Computed values

amorphous Si2N2O network, reaction Si-N + H2O → Si-OH + H-N of one molecule with one Si-N bond, single representative site, initially r(Si–N) = 1.75 Å, 4 N on the attacked Si, 3 Si on the leaving N, angles to the bond 109°/121°, transition state by r²SCAN+rVV10 (remark: a learned potential made the glass; the attacked bond doesn't fully break) → imaginary-mode wavenumber with the rest of the host held rigid 1130 cm^-1, d(Si–N) between the attacked and leaving atoms 1.94 angstrom, Si–O distance (attacked atom to the molecule's O) 1.82 angstrom, distance between the O of the molecule and the transferred H 1.22 angstrom, distance between the leaving N and the transferred H 1.30 angstrom